DFT results

## rhombohedral lanthanum aluminate (R-3c), vacancy–vacancy complex (V_O–V_La), lowest formation energy configuration for each q
HSE06 results
remark: one charge is only metastable; not checked against measurements
transition level above valence band (+1/0): 0.55 eV

## B-niobium pentoxide, C incorporated on the Nb sublattice (C_Nb)
DD-RSH-CAM results
remark: this method missed its lab check
transition level above valence band (+3/-1): 2.44 eV
transition level below conduction band (+3/-1): 2.52 eV

## alpha-alumina, H–vacancy complex (H_i–V_O), lowest formation energy configuration for each q
DD-r2SCAN results
remark: not checked against measurements
transition level above valence band (-1/-3): 9.17 eV
pressure coefficient of the transition level's height above the valence band (-1/-3): 35 meV/GPa
pressure coefficient of the transition level's depth below the conduction band (-1/-3): 15 meV/GPa

## monoclinic hafnium oxide, P incorporated on the Hf sublattice (P_Hf), spin-polarized, total moment 1 μB at charge state 0 and 0 μB at charge state -1
HSE06 results
remark: one charge is never the lowest (negative U)
transition level above valence band (0/-1): 2.66 eV
transition level below conduction band (0/-1): 3.06 eV

## zinc-blende SiGe, F–vacancy complex (F_i–V_Ge), ordered phase of the alloy, minimum-energy defect configuration at each q
HSE06 results
remark: the spin is unsure; not checked against measurements
transition level above valence band (-1/-2): 1.04 eV
pressure coefficient of the transition level's height above the valence band (-1/-2): -3 meV/GPa
pressure coefficient of the transition level's depth below the conduction band (-1/-2): -15 meV/GPa

## 3C-silicon carbide (F-43m), Ga incorporated on the C sublattice (Ga_C)
HSE06 results
remark: a charge may not be stable; not checked against measurements
transition level above valence band (+3/+2): 0.01 eV
transition level below conduction band (+3/+2): 2.22 eV

## tungstenite (tungsten disulfide) (P63/mmc), vanadium incorporated on the W sublattice
r2SCAN+rVV10 with HSE06 band edges + a hydrogenic model with r2SCAN's band mass results
remark: less sure for a partly filled d or f shell; this method missed its lab check
transition level above valence band (0/-1): 0.09 eV
transition level below conduction band (0/-1): 1.49 eV

## CuAu-I ordered InGaAs2 (P-4m2), H–vacancy complex (H_i–V_Ga), ordered phase of the alloy, minimum-energy defect configuration at each q
DD-r2SCAN results
remark: not checked against measurements
transition level above valence band (0/-1): 0.09 eV
pressure coefficient of the transition level's height above the valence band (0/-1): 1 meV/GPa
pressure coefficient of the transition level's depth below the conduction band (0/-1): 99 meV/GPa

## a-C:H (36% H) containing one added Ru atom, averaged over the lowest-energy site in each cell
HSE06 on r2SCAN geometries results
remark: not checked against measurements; the glass is a bond-switching model
transition level above valence band (+1/0): 0.96 eV
transition level above valence band (0/-1): 2.44 eV

## h-boron nitride (P63/mmc), Ru in an interstitial position (Ru_i)
HSE06 results
remark: a lower state may be missing; less sure for a partly filled d or f shell; the host's gap may be too narrow; this method missed its lab check
transition level above valence band (+2/+1): 1.58 eV
transition level below conduction band (+2/+1): 3.94 eV
transition level above valence band (+1/0): 2.80 eV
transition level below conduction band (+1/0): 2.72 eV
transition level above valence band (0/-1): 4.73 eV
transition level below conduction band (0/-1): 0.78 eV

## magnesium oxide (MgO), B incorporated on the O sublattice (B_O)
DD-RSH-CAM results
remark: an unsure finite-size correction; the host's gap may be too wide
transition level above valence band (+5/+4): 2.74 eV
transition level below conduction band (+5/+4): 5.78 eV

## an extra Mg atom in amorphous SiBCN with 8% H, mean over cells' lowest sites
r2SCAN results
remark: not checked against measurements; the glass is a bond-switching model; the guest binds to a flaw of the glass in some cells; a charge between them is left out, as it didn't stay on the guest
transition level above valence band (+2/0): 0.08 eV